Simulation summary

K$_{2}$Mg$_{3}$SnP$_{4}$ (potassium magnesium tin phosphide) (space group C222, orthorhombic) was studied in hybrid DFT (HSE06), where its volume equals 26.1 Å³ per atom.
Within DFT (r2SCAN), Co1 Fe1 Ge4 (space group I422, no. 97) is found to have a volume of 14.2 Å³ per atom.
Mg$_{4}$Te$_{3}$Se (space group Pmm2, orthorhombic) was studied in HSE06+D3, where its volume equals 30.1 Å³ per atom.
Within DFT (r2SCAN), Ho$_{2}$Nb$_{3}$Si$_{4}$ (holmium niobium silicide) (space group Pnma, orthorhombic) is found to have a volume of 17.9 Å³ per atom.